With SCAN, we obtain for In4As3N in P-43m (remark: doubtful: it includes the strain energy of another functional's geometry) an E_mix (ref. InAs and InN, both F-43m) of 134.4 meV per atom.
With AM05, we obtain for In2AsN in P-4m2 (remark: doubtful: it includes the strain energy of another functional's geometry) an E_mix (ref. InAs and InN, both F-43m) of 203.2 meV per atom.